Simulation summary

Q: What does r²SCAN+rVV10 give for the reaction Si2H6(g) → SiH3* + SiH3* (dissociative adsorption; the two halves go to facing atoms of two dimer rows) at whichever two nearby dimer atoms give the lowest path (bare Si and bare Si) on clean Si(001)-2×1 at an in-plane strain of +3.0% (2.51 nm² cell) (remark: a bare dimer is flat rather than buckled in some state; on this stretched face a flat dimer may be lower)?
A: The Si-Si distance at the transition state (a bond that the reaction forms, shorter of two) is 2.75 Å, the Si-Si distance at the transition state (a bond that the reaction forms, longer of two) is 3.15 Å, the R(Si-Si) in the transition-state geometry, bond broken is 2.46 angstrom and the lower bound on the imaginary mode frequency at the first-order saddle point is 241 cm^-1.